YTa<sub>3</sub>N<sub>6</sub> (P2<sub>1</sub>/m), Li<sub>i</sub> by the study of a defect (r²SCAN, against HSE06's band edges) → defect's formation energy in mid-gap, under the growth that favours it 0.40 eV, interstitial's formation energy in mid-gap, from its element -1.31 eV